Task: estimate the SOGGA11 result for a neutral Zr vacancy (V_{Zr}) (8-fold site) in Sn3Zr5C (space group P6_3/mcm) (36-atom supercell) (remark: doubtful: the average over energy may be far from the value at the Fermi level itself, and can even change the other way).
Answer: electronic density of states near the Fermi level (within about 0.4 eV) 0.565 states/eV per atom

Task: estimate the N12 result for a Sb-on-S substitution (Sb_{S}) (next to 1 Hg and 3 Zn) in Zn3HgCd2S6 (space group P3m1) (1 in every 18 substituted) (remark: doubtful: the moment doesn't fit the electron count, so bands are partly filled on this k-mesh).
Answer: calculated maximum gap around the Fermi energy 0.860 eV and calculated E_LUMO − E_HOMO 0.000 eV